When MnNa2O4Rb (space group I-4, No. 82) is calculated with GGA-PBEsol, the volume is 16.8 Å³ per atom.